Calculated properties

PBEsol gives ZrWC2 (P-6m2) (+1.2% biaxial strain in the (0001) plane) a lattice parameter a of 3.070 Å, a c-axis length of 5.752 Å, a mass density of 10.57 g/cm³, an average nearest-neighbor distance of 2.243 Å, a minimum distance from Zr to its nearest neighbors of 2.369 Å and a maximum first-shell bond length around zirconium of 2.369 Å.

PBE predicts that ordered Cd0.2Hg0.8Se (I-4m2) has a formation energy from the elements of -0.40 eV atom⁻¹.

r2SCAN gives Mg2CdZn5O8 (Cm) ((001)-plane biaxial strain: +1%, cell clamped out of plane) an average nearest-neighbor distance of 1.994 Å, a minimum distance from O to its nearest neighbors of 1.945 Å and a maximum first-shell bond length around oxygen of 2.215 Å.

PET-MAD-S 1.6 (machine-learned potential) gives W2MoN3 (P-6m2) (-1% (0001) biaxial strain) a volume of 10.0 Å^3/atom.

PBE predicts that KAuTe5 (Ibam) has a volume of 39.8 Å^3/atom.

LDA gives PbSnSSe (Pmm2) (remark: doubtful) a lowest zone-center optical phonon frequency (negative if imaginary) of -100.4 1/cm.

PBE gives ZrNbCSi (R3m) a lattice parameter a of 3.236 Å, a c-axis length of 20.01 Å, a mass density of 6.157 g/cm³ and an average nearest-neighbor distance of 2.359 Å.

revPBE+D3(BJ) gives ordered GaTe0.5Se0.5 (R3m) a lowest zone-center optical phonon frequency (negative if imaginary) of 49.08 1/cm.

PBEsol predicts that NiAs-type VP has a D(E) averaged from about 0.4 eV below to about 0.4 eV above EF of 0.607 states/eV per atom.

LDA predicts that ZrSi5N8 (I-4) (-1.5% biaxial strain in the (001) plane) has a lattice parameter a of 6.548 Å, a c-axis length of 6.684 Å, a mass density of 3.983 g/cm³, an average nearest-neighbor distance of 1.743 Å, a minimum distance from Si to its nearest neighbors of 1.693 Å and a maximum first-shell bond length around silicon of 1.791 Å.

r2SCAN gives SnCO4 (P4/nbm) (remark: doubtful) a D(E) averaged from about 0.4 eV below to about 0.4 eV above EF of 0.034 states/eV per atom.

SCAN predicts that FeCoSi4 (R-3m) (-2.4% uniaxial strain along [1-100]) has a D(E) averaged from about 0.2 eV below to about 0.2 eV above EF of 0.566 states/eV per atom.

MS2 predicts that a two-dimensional (2D) nanosheet of GaN has a VBM depth below vacuum of 5.50 eV.

PBEsol predicts that 3R-CaSi2 (+1.2% (0001) biaxial strain) has a D(E) averaged from about 0.2 eV below to about 0.2 eV above EF of 0.255 states/eV per atom, a mean magnitude of the group velocity on the Fermi surface of 4.125 10⁵ m/s, a ΔE vs. the undeformed cell of 3.136 meV/atom and a mean in-plane stress σ∥ (positive = tensile) of 1.874 GPa.

PBE gives In3Ga3Al2N8 (Cm) (-1.5% (100) biaxial strain) a CBM effective mass of 0.12 m_0.

PBEsol gives ZrVWC2 (R3m) (+2.4% (0001) biaxial strain) (remark: doubtful: the k-mesh, or the interpolation on it, may be too coarse) a D(E) averaged from about 0.2 eV below to about 0.2 eV above EF of 0.319 states/eV per atom.

AM05 predicts that TiSiO4 (F-43m) has a volume of 20.6 Å^3/atom.

PET-OMAD-S (machine-learned potential) predicts that TiWO5 (Pmn21) (uniaxial [010] strain of +1%) has a volume of 13.2 Å^3/atom.

PBEsol+D3(BJ) gives a two-dimensional (2D) nanosheet of Sb2SSeI2 (strained -3% along both in-plane axes) a CBM effective mass of 0.57 m_0.

PBEsol gives niningerite (MgS) a ⟨ε∞⟩ of 5.537, a polarization-averaged long-wavelength refractive index of 2.353 and a signed birefringence (nε − nω) of 0.000. In the lab, MgS (Fm-3m) shows an electronic permittivity of 5.11 (rock-salt) and a refractive index of 2.268 (at 589 nm, 298 K).

PBE+D3(BJ) predicts that HfPtTe4 (P2/m) has a formation energy from the elements of -0.47 eV atom⁻¹.

PET-OMAD-S (machine-learned potential) gives B1-MoN (Fm-3m) an E − E(P63mc) of 402.8 meV/atom.

PBEsol predicts that Mg2HgZnO4 (P4mm) (remark: doubtful) has a D(E) averaged from about 0.2 eV below to about 0.2 eV above EF of 0.047 states/eV per atom.

PBE gives CuAlCr4S8 (F-43m) ((111)-plane biaxial strain: +1%, cell clamped out of plane) a net magnetic moment μ of 0.86 μB per atom.

SCAN predicts that YO (F-43m) (+1% (110) biaxial strain) has a D(E) averaged from about 0.2 eV below to about 0.2 eV above EF of 0.753 states/eV per atom and a mean magnitude of the group velocity on the Fermi surface of 3.948 10⁵ m/s.

PBEsol gives Ge3Si3N8 (Pm) (-1% biaxial strain in the (010) plane) a lattice parameter a of 7.740 Å, a b lattice parameter of 3.008 Å, a c-axis length of 7.750 Å, a mass density of 4.384 g/cm³, an average nearest-neighbor distance of 1.754 Å and a minimum distance from N to its nearest neighbors of 1.719 Å.

PBEsol predicts that TaNbSe5 (I4mm) (at 8 GPa) has a mass density of 6.508 g/cm³, an average nearest-neighbor distance of 2.451 Å, a minimum distance from Nb to its nearest neighbors of 2.445 Å, a maximum first-shell bond length around niobium of 2.501 Å and a volume change of -37.32 %.

PBE+U+D3 gives MgCu2SiO4 (P-3m1) (remark: doubtful) a D(E) averaged from about 0.2 eV below to about 0.2 eV above EF of 0.299 states/eV per atom.

PBEsol predicts that Y3AlN4 (Cmmm) (Imma ordered phase) has a formation energy from the elements of -1.54 eV atom⁻¹.

RPBE gives CrFeHgZn (P4mm) (pressurized to 4 GPa) (remark: not the ground state; doubtful: it relaxed to a cell whose proportions differ from the given one's by over 8%) a computed band gap Eg of 0.00 eV.

PET-OMat-S (machine-learned potential) predicts that Zr3VC4 (Pm-3m) has a B0 of 226 GPa.

r2SCAN gives PdFeCoNi (Pmm2) a computed band gap Eg of 0.00 eV.